Computed values

1. In$_{2}$Ge$_{2}$S$_{7}$ (Fd$\bar{3}$m), pressure: 6 GPa: GGA-PBEsol volume 19.0 Å³ per atom
2. delta-Al$_{3}$Ni$_{2}$ (P$\bar{3}$m1): EAM (force field) volume 15.7 Å³ per atom
3. ZrCo2Al (Fm-3m): GGA-PBEsol volume 13.5 Å³ per atom
4. TeSe (P63mc): r²SCAN volume 45.5 Å³ per atom
5. Bi$_{3}$S$_{4}$ (C2/m): rev-vdW-DF2 volume 26.1 Å³ per atom
6. LuPt$_{2}$Ni (P4/mmm): PET-OMat-S (machine-learned potential) volume 15.9 Å³ per atom
7. Mn2Fe2Co3 (Cm): MEAM (force field) volume 11.6 Å³ per atom
8. MgZrO$_{3}$ (R$\bar{3}$c): GGA-PBEsol volume 12.0 Å³ per atom
9. Th2NAsO (Cm): MACE-MPA-0+D3(BJ) (machine-learned potential) volume 19.4 Å³ per atom
10. full-Heusler TiRu$_{2}$Si, +1% uniaxial deformation along [110]: GGA-PBEsol volume 13.1 Å³ per atom
11. CaYZn$_{2}$Ga$_{2}$ (P$\bar{3}$m1), +1% equibiaxial strain in (0001): PET-MAD-S 1.6 (machine-learned potential) volume 21.1 Å³ per atom
12. In$_{2}$BiTe (P4/mmm): HSE volume 30.1 Å³ per atom
13. Ti$_{4}$Ir$_{2}$Co$_{4}$NiPtAl$_{4}$ (I$\bar{4}$2m), +1% uniaxial deformation along [001]: CHGNet 0.3.0 (machine-learned potential) volume 13.5 Å³ per atom
14. InGaCdO$_{4}$ (R3m): PET-OMat-S (machine-learned potential) volume 13.3 Å³ per atom
15. RuCo3NiAg3 (P1), P1 order with 43% unlike pairs: r²SCAN (remark: doubtful: it relaxed to a cell whose proportions differ from the given one's by over 8%) volume 13.8 Å³ per atom
16. MgHg$_{3}$Se$_{3}$Te (P3m1): GGA-PBEsol volume 29.7 Å³ per atom